Within r2SCAN, orthorhombic Co₃Fe₂Si (space group Cmmm, #65) is found to have a compression modulus of 209 GPa. Within r2SCAN+rVV10, against HSE06's band edges, interstitial zinc (Znᵢ) in trigonal Bi₂LaLi₂Na (space group P-3m1, #164) is found to have a donor ionisation energy (EC − ED) of 0.22 eV and a deepest defect transition level, from the nearer of the VBM and CBM of 0.22 eV. Within r2SCAN, ScCo2Ga3 (space group Cmcm) is found to have a crystal density of 7.05 g/cc, an energy above the convex hull of competing phases of 75 meV/atom, an E_coh per atom of 4.01 eV atom⁻¹ and a Fermi-level density of states of 0.48 per eV per atom. Within r2SCAN+rVV10, orthorhombic Cd₂SeTe₂Zn (space group Cmc2₁, #36) is found to have a lowest E_f (antisite pair) of 0.11 eV. Within r2SCAN, the hexagonal LuNiP(0001) surface (space group P6₃/mmc, #194) (no spin) is found to have an E_vac − EF of 2.72 eV. hexagonal P₃Sc₄Te (space group P6₃/mmc, #194) was studied in r2SCAN+rVV10, where its compression modulus equals 95 GPa. tetragonal GeO₅Sr₃ (space group P4/ncc, #130) was studied in r2SCAN, where its formation energy equals -2.79 eV atom⁻¹. Interstitial sulfur (Sᵢ) in orthorhombic AlO₆Y₃ (space group Cmc2₁, #36) was studied in r2SCAN, against HSE06's band edges, where its donor ionisation energy (EC − ED) equals 3.99 eV, its EA − EV equals 3.61 eV and its deepest defect transition level, from the nearer of the VBM and CBM equals 2.46 eV. Within r2SCAN, cubic AgRh₂S₄ (space group Fd-3m, #227) is found to have a crystal density of 5.72 g/cc, an energy above the convex hull of competing phases of 17 meV/atom, an E_coh per atom of 4.15 eV atom⁻¹ and a Fermi-level density of states of 0.87 per eV per atom. rhombohedral F₆SnZn (space group R-3, #148) was studied in HSE06, where its calculated direct gap Eg^dir equals 6.36 eV. monoclinic Bi₂CaMn₂ (space group P2₁/m, #11) was studied in HSE06, where its calculated band gap equals 0.34 eV. triclinic Hf₇NbO₁₆ (space group P1, #1) was studied in HSE06, where its calculated band gap equals 1.81 eV. Within r2SCAN, NbWB (space group Cmcm) is found to have a compression modulus of 293 GPa. Within r2SCAN+rVV10, tetragonal AuBr₅Cs₂ (space group P4/mmm, #123) is found to have a shear modulus of 7 GPa and an elastic modulus of 17 GPa. Within r2SCAN, monoclinic Be₂Se₃Zn (space group Cc, #9) is found to have a cell volume per atom of 18.9 Å³ per atom. Within HSE06+D3, orthorhombic Cu₃S₂Se₂Ta (space group Cmm2, #35) is found to have a calculated direct gap Eg^dir of 3.11 eV, a calculated band gap in the presence of spin-orbit coupling of 2.53 eV, a crystal density of 5.94 g/cc and an energy above the convex hull of competing phases of 0 meV/atom.